DFT results

Calculations on vacancy-compensated La-doped Pca2₁ HfO2, La on 6.25% of cation sites and vacancies on 1.56% of O sites (epitaxial constraint: polar phase (001), biaxial strain +1%, orientation of lowest energy for this phase, 1 SQS, Hf30La2O63) with r2SCAN+rVV10 yield a La effective coordination number of 6.5, an average bond distance of La to its bonded neighbors of 2.392 Å, a Hf effective coordination number of 6.6, an average bond distance of Hf to its bonded neighbors of 2.132 Å, an O effective coordination number of 3.3 and an average bond distance of O to its bonded neighbors of 2.137 Å.